DFT (r2SCAN) gives RbMnTe₂ (rubidium manganese telluride) in I-4m2 a N(E) within ~0.2 eV of EF of 0.373 states/eV per atom, an average vF of 4.226 10⁵ m/s, a spin polarization around the Fermi energy of 100 % and a largest single-site spin moment (m_max) of 3.956 μB.
PET-OMat-S (machine-learned potential) gives NbWCN in Pmm2 (-1.5% biaxial strain parallel to (010)) a cell volume per atom of 10.7 A^3/atom.
DFT (PBE) gives the Mn-Fe compound MnFe₇ in P2/m an E_f of 0.02 eV per atom.
DFT-LDA gives ordered KIn₀.₅Ga₀.₅Se₂ in I-42m a cell volume per atom of 25.4 A^3/atom.